{"formula": "ZnPt4La2Si3 (112) surface", "sg": "P-4m2, no. 115", "xc": "r2SCAN", "remark": "on (112), S next to La and Pt, H to La, Pt and Zn", "r²SCAN co-adsorption energy of adjacent H2S fragments [eV]": -1.49}
{"formula": "potarite (PdHg)", "sg": "P4/mmm", "case": "(110) surface", "xc": "r2SCAN", "remark": "on (110), S next to Hg and Pd, H to Pd", "r²SCAN co-adsorption energy of adjacent H2S fragments [eV]": -0.28}
{"formula": "Ni6Ca3SiB2 (0001) surface", "sg": "R-3m, no. 166", "xc": "r2SCAN", "remark": "on (0001), next to Ca and Si", "r²SCAN co-adsorption energy of adjacent H2S fragments [eV]": -1.47}
{"formula": "Fe4Ni5Zn", "sg": "Pmmm", "case": "(110) surface", "xc": "r2SCAN", "remark": "on (110), next to Fe and Ni", "r²SCAN co-adsorption energy of adjacent H2S fragments [eV]": -2.14}